DFT results

## reduced-density amorphous InGaZnO<sub>4</sub> (ρ = 5.24 g cm⁻³), O atom (bonded to 2 In and 1 Zn; to 2 In and 2 Zn without the defect; 2.71 Å from the defect) at interstitial H (charge -1; as a hydroxyl; nearest metals Ga at 2.4 Å, Zn at 2.5 Å, Ga at 2.6 Å, Zn at 2.6 Å and Zn at 3.0 Å)
LAK on r2SCAN geometries results
remark: such values missed their lab check; a learned potential made the glass; metals trap two of the electrons, and in HSE06 such forms are almost never as stable as charge +1; includes a lasting rearrangement of the glass
quadrupole coupling C_Q of ¹⁷O: 3.69 MHz